{"compound": "Y3SbO6", "space_group": "R-3", "method": "LAK", "remark": "doubtful", "hole eff. mass (directional harmonic avg.) [m_0]": 2.162}
{"compound": "Ca₂Al₂SiGeO₈F₂", "space_group": "C2", "method": "mBJ", "hole eff. mass (directional harmonic avg.) [m_0]": 2.843}
{"compound": "Cs2GeF2BrCl3", "space_group": "Fmm2", "method": "PBEsol", "hole eff. mass (directional harmonic avg.) [m_0]": 1.181}
{"compound": "TaMoReS₆", "space_group": "Cm", "method": "BEEF-vdW", "hole eff. mass (directional harmonic avg.) [m_0]": 1.321}
{"compound": "LuOBr", "space_group": "R3̄m", "system": "two-dimensional crystal, 2-layer", "method": "rVV10", "hole eff. mass (directional harmonic avg.) [m_0]": 1.161}
{"compound": "Ag2ZnIn2S5", "space_group": "Cm", "method": "optPBE-vdW", "remark": "doubtful: the gap is so narrow that the bands may be inverted", "hole eff. mass (directional harmonic avg.) [m_0]": 0.738}
{"compound": "In₂Al₃GaAs₄Sb₂", "space_group": "P1", "method": "r2SCAN+rVV10", "hole eff. mass (directional harmonic avg.) [m_0]": 0.164, "energy of mixing ΔE_mix (reference states: InAl₂As₂Sb and InGa₂As₂Sb, both in space group Cm) [meV/atom]": -2.525}
{"compound": "Sr2BiSbO6", "space_group": "R3", "method": "r2SCAN", "remark": "doubtful", "hole eff. mass (directional harmonic avg.) [m_0]": 4.144}
{"compound": "As₂Se₃", "space_group": "P3̄m1", "system": "two-dimensional crystal, 3-layer", "method": "r2SCAN+D3(BJ)", "hole eff. mass (directional harmonic avg.) [m_0]": 0.477}
{"compound": "Ba₂FeNbO₆", "space_group": "Fm3̄m", "method": "MGGAC", "remark": "not the ground state; doubtful", "hole eff. mass (directional harmonic avg.) [m_0]": 0.715}
{"compound": "In5P4As", "space_group": "I-4", "method": "HLE16", "hole eff. mass (directional harmonic avg.) [m_0]": 0.181}
{"compound": "PbCO3", "space_group": "R32", "method": "PBEsol", "hole eff. mass (directional harmonic avg.) [m_0]": 2.174}
{"compound": "NbV₃O₁₀", "space_group": "P1", "method": "PBEsol", "remark": "doubtful: it relaxed to a cell whose proportions differ from the given one's by over 8%", "hole eff. mass (directional harmonic avg.) [m_0]": 2.189, "energy of mixing ΔE_mix (reference states: Nb₂O₅ and V₂O₅, both in space group C2/m) [meV/atom]": 21.71}
{"compound": "PtS₂", "space_group": "R3̄m", "system": "two-dimensional crystal, 2-layer", "method": "SCAN", "hole eff. mass (directional harmonic avg.) [m_0]": 0.930}
{"compound": "SnPtO₄", "space_group": "C2/m", "system": "two-dimensional crystal, 1L", "method": "rVV10", "remark": "doubtful", "hole eff. mass (directional harmonic avg.) [m_0]": 1.720}
{"compound": "Fe₂Si₃Ge₅As₃P₅", "space_group": "P1", "method": "PBEsol+U", "hole eff. mass (directional harmonic avg.) [m_0]": 0.343, "median of the energy distribution of optical transitions [eV]": 3.486}